DFT results

Ga₃AlN₂P₂ [Cm] was studied in LDA, where its density of states within about 0.4 eV of the Fermi level equals 0.078 states/eV per atom. Within MACE-MPA-0 (machine-learned potential), the Fe₂CoNi₃(100) surface [Cmmm] (6.9 Å slab) is found to have a surface energy of 2.5 J/m². the Pb₃SeTe₂(100) surface [P4/nmm] (11.3 Å slab) was studied in r2SCAN (remark: doubtful), where its surface energy equals 0.3 J/m². Within HISS, CaPd6Cu6 [C2/m] is found to have a density of states within about 0.4 eV of the Fermi level of 0.190 states/eV per atom. NpB₁₂ [Fm3̄m] was studied in CHGNet 0.3.0 (machine-learned potential), where its volume equals 8 Å³ per atom. Within r2SCAN, ordered Ge₂.₅Si₁.₅C₃ [Cm] is found to have a density of states within about 0.4 eV of the Fermi level of 0.098 states/eV per atom. Within PBEsol, a (11-20) film of Sc2Ag2C (about 10 Å thick (on the ordered crystal's own axes), with Lu for the outermost Sc) is found to have a mean distance to the nearest neighbour of 2.402 Å, a height between the outermost atoms of 8.387 Å and a distance from a replaced site to the nearest atom of the rest of the film of 2.215 Å. Within TM, the (11-20) surface of LaYBi2 [R-3m] (4.5 Å film) (remark: doubtful: it includes the strain energy of another functional's geometry) is found to have a surface energy of 0.9 J/m². Within rVV10, a nanosheet of CdSnSCl₂ [Cmcm] (1L nanosheet) is found to have a hole mass (harmonic mean over directions) of 5.704 m_e. Within r²SCAN+SOC, the Rh_{Pt}⁰ defect in MoRh₄Pt₄ [I4/mmm] (relative to the pure elements, supercell of 27 atoms) (remark: doubtful: it includes the strain energy of another functional's geometry) is found to have a defect formation energy of 0.0 eV. Within HSE06, the (100) surface of Bi2CuO4 [I4/mmm] (9.8 Å film) is found to have a theoretical band gap of 0.0 eV. In experiments on bulk Bi2CuO4 (P4/ncc), the optical gap is 1.76 eV (UV-vis absorption edge). A neutral Pd vacancy (site 3 of 4) in Pt2Pd8Bi [P-1] (33-atom cell, from the pure elements) was studied in PET-OMAD-S (machine-learned potential), where its defect formation energy equals 1.0 eV. The V_{S}⁰ defect in ordered MoS₀.₅Se₁.₅ [Pmm2] (48-atom simulation cell) was studied in GW (G0W0 from r²SCAN), where its theoretical widest gap near the Fermi level equals 0.732 eV and its theoretical gap between filled and empty levels equals 0.732 eV. ordered In₀.₂Al₀.₈P [I4̄] was studied in HSE06, where its theoretical band gap equals 2.4 eV. Within r2SCAN, the C_{N} defect (site 2 of 3) in Hf₃Zr₄N₇ [R3] (1 out of 14) is found to have a density of states within about 0.4 eV of the Fermi level of 0.313 states/eV per atom. The Mn_{Mo} defect in Ta₂Mo [P4/nmm] (1 out of 8) was studied in r2SCAN, where its substitution energy equals 0.9 eV. Within r2SCAN, BaSrCu₂Si₂ [P3̄m1] is found to have an energy of formation of -0.3 eV per atom. V4Co3Os [Im-3m] was studied in PBEsol, where its elastic Debye temperature equals 427.1 K and its highest zone-centre vibration of the computed cell equals 311.9 cm⁻¹. The Co_{Pt} defect (next to 6 Pt and 6 Rh) in Rh₂Pt₇ [P3̄1m] (1 out of 21) was studied in PBEsol (remark: doubtful: the cells may be in different spin or electronic states, so their differences needn't come from the stated change), where its substitution energy equals 0.0 eV. Within r²SCAN+D3(BJ), the Zr_{Nb} defect (site 1 of 2) in NbS₃-I (1 out of 8) is found to have a substitution energy of -1.5 eV. Within HSE06, V₂Se₃ [Cm] is found to have a theoretical widest gap near the Fermi level of 1.068 eV and a theoretical gap between filled and empty levels of 1.068 eV. The (11-20) surface of ScCuIn [P63/mmc] (4.5 Å film) was studied in PBEsol, where its density of states within about 0.2 eV of the Fermi level equals 1.242 states/eV per atom. La₂Pt₄Ga₃Al [P4̄m2] was studied in r²SCAN+rVV10, where its density of states within about 0.4 eV of the Fermi level equals 0.625 states/eV per atom. Within LDA (VWN), the Ru_{Sc} defect in rock-salt ScN [Fm3̄m] (1 out of 16) is found to have a net spin moment of the cell of 1 μB and a largest spin moment on one atom of 0.510 μB.